Simulation summary

When γ-HMnO2 (P21/c) (at 4 GPa) is calculated with HSE06, the magnetization M is 0.00 μB per atom. When In4Se3S (P3m1) (+2% biaxial strain in the (0001) plane, other dimensions held) is calculated with PBE+D3(BJ), the strain energy is 5.766 meV/atom and the mean in-plane stress (negative in compression) is 1.565 GPa. We ran PBE on wurtzite InSb (P63mc) and found that its frequency of the lowest Γ-point optical mode (negative values denote imaginary frequencies) is 30.00 cm⁻¹. We ran LDA on PtCo3GeS2 (R-3m) and found that its computed VBM–CBM gap is 0.00 eV. We ran PBEsol on NbReS2Se2 (P-6m2) and found that its density of states within about 0.2 eV of the Fermi energy is 0.742 states/eV per atom. We ran PBEsol on ScBiO3 (R32) and found that its ΔEf is -2.38 eV atom⁻¹. We ran r2SCAN on Cd2ZnSeTe2 (Imm2) ((100) in-plane biaxial strain of +3%) and found that its d_max from Se to its first coordination shell is 2.731 angstrom and its strain perpendicular to the (100) plane is -2.388 %. When TiRe7 (P2/m) is calculated with LAK, the density of states within about 0.2 eV of the Fermi energy is 0.752 states/eV per atom. We ran PBE+D3 on KBiO2 (R-3m) (at 7.5 GPa) and found that its me* is 0.33 m_0. We ran PET-OMAD-S (machine-learned potential) on NbTi2VSi4 (Pmmm) and found that its frequency of the lowest Γ-point optical mode (negative values denote imaginary frequencies) is -73.11 cm⁻¹. We ran MS2 on RuCu (P4/mmm) and found that its computed VBM–CBM gap is 0.00 eV. When InAlN2 (Pmc21) is calculated with BLYP, the computed VBM–CBM gap is 1.40 eV. When Al0.5In0.5N (alloy, wurtzite, P63mc) is measured, the optical gap is 2.56 eV (film, sputtered on sapphire, degenerate n-type 10^20-10^21 cm-3, Burstein-Moss shifted). When ordered K0.5Li0.5TaO3 (Pmm2) (+1.6% uniaxial deformation along [010], cell otherwise fixed) is calculated with PBE (remark: doubtful), the hole effective mass (harmonic mean over directions) is 1.711 m_0. We ran PET-OMAD-S (machine-learned potential) on ordered In0.2Al0.8Sb (R3m) and found that its average volume per atom is 30.1 Å³ per atom. When ZnSnO3 (R32) ((0001) in-plane biaxial strain of +2.4%) is calculated with PBE, the strain perpendicular to the (0001) plane is -1.876 %. When ordered CdTe0.75S0.25 (Cm) is calculated with AM05, the hole effective mass (harmonic mean over directions) is 0.159 m_0.